Simulation summary

* BaPt4Pd8 (C2/m), neutral Pd vacancy (10-fold site), 26-atom cell: rMS-RPBEl D(E) averaged from about 0.4 eV below to about 0.4 eV above E_F 1.201 states/eV per atom
* ordered AlAs0.5Sb0.5 (R-3m), tin on the antimony site, 1/13 substitution: DFT (PBEsol) D(E) averaged from about 0.4 eV below to about 0.4 eV above E_F 0.344 states/eV per atom
* Nb5B2As (Fmmm), neutral niobium monovacancy (3-fold site), supercell of 32 atoms: HSE12s D(E) averaged from about 0.4 eV below to about 0.4 eV above E_F 0.300 states/eV per atom
* Zr-Fe-Ga compound Zr6FeGa2 (P-62m): HISS D(E) averaged from about 0.4 eV below to about 0.4 eV above E_F 0.801 states/eV per atom
* tin cobalt germanide (SnCo3Ge2) (P6/mmm), indium on the tin site, 1/6 substitution: HSE06 hybrid DFT D(E) averaged from about 0.4 eV below to about 0.4 eV above E_F 0.236 states/eV per atom
* hafnium chromium boride (Hf2CrB6) (P-31m): optB86b-vdW D(E) averaged from about 0.4 eV below to about 0.4 eV above E_F 0.273 states/eV per atom, near-E_F spin polarization 41.89 %, largest atomic spin magnetic moment 1.908 μB
* Pt5AgZn6 (Cmmm): r2SCAN meta-GGA D(E) averaged from about 0.4 eV below to about 0.4 eV above E_F 0.219 states/eV per atom
* palladium chromium telluride (PdCr2Te4) (I41/amd): rev-vdW-DF2 D(E) averaged from about 0.4 eV below to about 0.4 eV above E_F 0.532 states/eV per atom, near-E_F spin polarization 20.22 %, largest atomic spin magnetic moment 2.860 μB
* barium gold zinc germanide (BaAuZn2Ge) (I4mm), indium on the gold site, 1/5 substitution: PBEsol+D3(BJ) D(E) averaged from about 0.4 eV below to about 0.4 eV above E_F 0.378 states/eV per atom
* monoclinic BaBiO3 (C2/m), manganese on the bismuth site (site 1 of 2), 1/6 substitution: r2SCAN meta-GGA D(E) averaged from about 0.4 eV below to about 0.4 eV above E_F 0.115 states/eV per atom, near-E_F spin polarization -10.55 %, M_tot per cell 3.363 μB, largest atomic spin magnetic moment 3.030 μB
* scandium copper telluride (Sc4CuTe) (P21/m), sulfur on the tellurium site, 1/4 substitution: r2SCAN meta-GGA D(E) averaged from about 0.4 eV below to about 0.4 eV above E_F 0.949 states/eV per atom
* calcium niobium bismuth oxide (CaNbBi2O8) (Cmmm): HSE06 hybrid DFT D(E) averaged from about 0.4 eV below to about 0.4 eV above E_F 0.129 states/eV per atom
* titanium iridium silicide (Ti3Ir2Si3) (Cmcm), silver on the iridium site, 1/12 substitution: BEEF-vdW D(E) averaged from about 0.4 eV below to about 0.4 eV above E_F 0.670 states/eV per atom
* La3BiSe2 (P-3m1), S substituting for Se, 1 in 8: HSE06 hybrid DFT D(E) averaged from about 0.4 eV below to about 0.4 eV above E_F 0.372 states/eV per atom
* Mg3Y3CuZnAl (P-6): DFT (PBEsol) D(E) averaged from about 0.4 eV below to about 0.4 eV above E_F 0.726 states/eV per atom
* La-Ag-Sn compound La5AgSn2 (I4/mmm), lithium on the silver site, 1/4 substitution: r2SCAN meta-GGA D(E) averaged from about 0.4 eV below to about 0.4 eV above E_F 1.013 states/eV per atom